{"formula": "α-cristobalite SiO2(101) with 4.9 single silanols per nm²", "case": "band of the Si-O stretch of O bonded to Hf and Si (mixed with the Hf-O stretch of O bonded to Hf and Si; one mode per cell) at the reacting site after the step O-H* + HfCp2Cl2 → O-Hf(C5H5)2Cl* + HCl, 1.6 nm² cell", "xc": "rev-vdW-DF2", "remark": "the product may have lower forms", "⟨d⟩ of the stretching bonds [Å]": 1.616}